First-principles data

formula	system	method	shortest Sb-Sb distance within the cluster [Å]	shortest distance to a surface N atom [Å]	net Bader charge on the cluster [e]	net Hirshfeld spin moment on the cluster [μB]	adhesion energy against the free cluster frozen in this shape (positive if bound) [eV]
a 6-atom Sb cluster on monolayer h-BN	lowest heaped or upright form	r²SCAN+rVV10	2.85	3.64	0.05	0.0	0.68